Computed values

monoclinic Na2Pb3Cl8 (space group C2/m, #12)
functional: HSE06 hybrid DFT
calculated minimum direct band gap: 4.38 eV
calculated E_gap with SO coupling: 3.87 eV
calculated direct gap Eg,dir with spin-orbit coupling included: 3.87 eV

CuInPoSe (space group I212121)
functional: HSE06 hybrid DFT
calculated minimum direct band gap: 0.14 eV
calculated E_gap with SO coupling: 0.00 eV